DFT results

Within r²SCAN+rVV10, the reaction MoCl5 → MoCl4* + Cl* at a full inhibitor layer of aniline (bound by aniline → C6H6N* + ½ H2; 2.4 per nm²), less one molecule per cell, on bare Ta(110) (1.23 nm² cell) is found to have a Bader charge of the reacting Mo atom at the transition state of 0.85 e and a Bader charge of the reacting Cl atom at the transition state of -0.68 e. Within transition-state theory on ωB97M-V//r²SCAN+rVV10, the reaction MoOCl4 → MoOCl4* (with its Mo=O added across a bond of the surface's Si, which opens) on (101)-oriented α-cristobalite SiO2 capped with 4.9 OCH3 per nm² of surface (A = 1.63 nm², P = 10 Pa) (remark: r2SCAN+rVV10 missed its lab check on sticking probabilities; with estimated vibrations) is found to have a log10 of the rate constant of the reaction from the adsorbed state in s⁻¹ (250 °C) of -20.3. The reaction O-H* + Ru(tmm)(CO)3 → O-Ru(CO)3(tmm·H)* (Ru(tmm)(CO)3 = tricarbonyl(trimethylenemethane)ruthenium) at a full inhibitor layer of pyridine (bound by pyridine → C5H4N* + H*; 2.0 per nm²), less one molecule per cell, on native oxide of molybdenum, modeled as amorphous MoO3 with 4.1 OH per nm² (supercell area of 1.46 nm²) was studied in r²SCAN+rVV10 (remark: not checked against measurements; a structure isn't fully relaxed; from a constrained structure, not a true saddle; one patch of a glass that a learned potential made), where its transition-state energy (relative to the separated reactants) equals -0.04 eV, its activation barrier (from the adsorbed state) equals 0.76 eV and its shift of the transition-state energy by the inhibitor (inhibited less uninhibited surface, each at its best site) equals -0.09 eV. The initial uptake of tetrakis(ethylmethylamido)hafnium with no inhibitor on uncovered TiC(100) compared with amorphous SiO2 having an OH density of 4.1 nm⁻² (precursor pressure of 10 Pa) was studied in transition-state theory on rev-vdW-DF2//r²SCAN+rVV10 (no better than guessing on published processes) (remark: this method missed its lab check on sticking probabilities; first steps on ideal surfaces, not a film's selectivity; one patch of a glass that a learned potential made; the limits are for a further step that takes 1 s or no time; the slab has a lower form; this approach missed its lab check on selectivity; uptake on SiO2 may be too high; uptake on TiC(100) may be too high), where its lower limit of log10 of the uptake rate on TiC(100) over that on SiO2 (150 °C) equals -1.1, its lower limit of log10 of the uptake rate on TiC(100) over that on SiO2 (250 °C) equals -5.1, its lower limit of log10 of the uptake rate on TiC(100) over that on SiO2 (350 °C) equals -7.7, its upper limit of log10 of the uptake rate on TiC(100) over that on SiO2 (150 °C) equals 0.0, its upper limit of log10 of the uptake rate on TiC(100) over that on SiO2 (250 °C) equals -0.3 and its upper limit of log10 of the uptake rate on TiC(100) over that on SiO2 (350 °C) equals -1.6. The reaction O-H* + ZrCl4 → O-ZrCl3* + HCl at a full inhibitor layer of (dimethylamino)trimethylsilane (bound by SiMe3(NMe2) + H* → SiC3H9* + C2H7N; 2.5 per nm²), less one molecule per cell, on amorphous HfO2 with 6.7 OH/nm² (supercell area of 1.19 nm²) was studied in r²SCAN+rVV10 (remark: one patch of a glass that a learned potential made), where its reacting H-Cl distance at the transition state equals 1.70 Å, its reacting Zr-O distance at the transition state equals 2.06 Å, its reacting O-H distance at the transition state (shortest of 3) equals 1.00 Å, its reacting O-H distance at the transition state (longest of 3) equals 4.10 Å and its reacting Zr-Cl distance at the transition state equals 3.43 Å. The reaction [C5H4N]* + Ru(chd)(CO)3 → [C5H4N]Ru(chd)(CO)2* + CO (Ru(chd)(CO)3 = tricarbonyl(1,3-cyclohexadiene)ruthenium) at a full inhibitor layer of pyridine (bound by pyridine → C5H4N* + ½ H2; 4.7 per nm²) on clean copper (111) surface (A = 1.48 nm², P = 10 Pa) was studied in transition-state theory on r²SCAN+rVV10 (remark: not checked against measurements; a surface atom is drawn up, over an unknown barrier; from a constrained structure, not a true saddle; the final products' energy is unknown; with estimated vibrations), where its log10 of the net rate per site in s⁻¹, ignoring competing reactions (150 °C) equals -38.0, its log10 of the net rate per site in s⁻¹, ignoring competing reactions (250 °C) equals -30.8 and its log10 of the net rate per site in s⁻¹, ignoring competing reactions (350 °C) equals -25.9. Within r²SCAN+rVV10, H2 adsorbed on hydroxylated monoclinic ZrO2(-111), with 4.5 bridging OH per nm², carrying the product of O-H* + MoO2(acac)2 → O-MoO2(acac)* + Hacac (supercell area of 1.33 nm²) is found to have a change in the cell's dipole moment on adsorption (positive if its positive end points outward) of 0.03 e Å, a zero-point correction to the adsorption energy of 0.09 eV and a harmonic entropy of adsorption (250 °C, 1 bar) of -91 J/(mol K). Within r²SCAN+rVV10, the reaction O-H* + Ru(EtCp)2 → O-Ru(EtCp)* + EtCpH (Ru(EtCp)2 = bis(ethylcyclopentadienyl)ruthenium) on GaN(0001), with OH on three in four of the top Ga atoms and H2O on the rest (1.05 nm² cell) (remark: the polar slab has an unscreened field; the slab has a lower form) is found to have a length of the new Ru-O bond in the product of 2.21 Å.